DFT results

Task: estimate the DFT (r2SCAN) result for the (100) facet of hafnium titanium carbide HfTi$_{4}$C$_{5}$ in C2/m, monoclinic (film 8.9 angstroms in thickness).
Answer: density of states within about 0.2 eV of the Fermi energy 0.498 states/eV per atom

Task: estimate the hybrid DFT (HSE06) result for Mg3Zr4 in I4/mmm.
Answer: density of states within about 0.2 eV of the Fermi energy 0.505 states/eV per atom